Computed values

Q: What does r²SCAN give for Zr2Ni [Pnma]?
A: The mean Bader charge (Zr) is 1.11 e and the mean Bader charge (Ni) is -2.22 e.